formula & space group & functional & bulk elastic modulus [GPa] \\
\hline
SrLa$_{2}$O$_{2}$(O$_{2}$)$_{2}$ & C2/m & r2SCAN & 111 \\
La$_{16}$As$_{2}$O$_{16}$Te$_{3}$Se$_{2}$ & C2/m & r2SCAN+rVV10 & 68 \\